Calculated properties

formula & symmetry & system & functional & remark & result \\
\hline
Zr$_{6}$RhSb$_{2}$ & P31m & neutral hydrogen interstitial, pure-element reservoirs, 27-atom supercell & mBEEF & doubtful: it includes the strain energy of another functional's geometry & defect formation enthalpy ΔH$_{f}$ -0.49 eV \\
In2Ga6As6BiP & Pm & - & PET-OMat-S (machine-learned potential) & - & bulk modulus K 52 GPa \\
NbW$_{3}$Mo$_{6}$ & P2$_{1}$/m & (010) slab, slab thickness = 6.7 Å & PBEsol & - & WF 4.80 eV \\
Na$_{2}$GeS$_{3}$ & P2$_{1}$/c & oxygen-on-sulfur substitution (5-fold site), 1 out of 12 & MACE-MPA-0+D3(BJ) (machine-learned potential) & - & energy of substitution -1.37 eV \\
Nb₄MoCN₄ & P3m1 & - & MGGAC & - & D(E) averaged from about 0.4 eV below to about 0.4 eV above E$_{F}$ 0.151 states/eV per atom \\
Ni$_{2}$CuAl$_{4}$ & R3m & (11$\bar{2}$0) slab, slab thickness = 5.5 Å & r2SCAN+rVV10 & doubtful: the k-mesh, or the interpolation on it, may be too coarse & D(E) averaged from about 0.2 eV below to about 0.2 eV above E$_{F}$ 0.563 states/eV per atom \\
ZrNiB$_{4}$ & Cmmm & (110) slab, slab thickness = 11.2 Å & WC & doubtful: it includes the strain energy of another functional's geometry & surface energy σ 3.34 J/m^2 \\
SrPt$_{4}$Ga$_{2}$ & P4$_{2}$/mnm & - & PBEsol & without LO-TO splitting & ω$_{max}$(Γ) 230 cm^-1 \\